First-principles data

BaAg₂S₂ (space group P3̄m1)
functional: hybrid DFT (HSE06)
theoretical band gap: 2.00 eV

CsNaH2 (space group Cmcm)
functional: DFT (r2SCAN)
theoretical band gap: 3.84 eV

Rb₂OsTaO₆ (space group P6₃mc)
functional: DFT (r2SCAN)
theoretical band gap: 1.11 eV

RbTa(PO4)2 (space group C2/m)
functional: hybrid DFT (HSE06)
theoretical band gap: 5.09 eV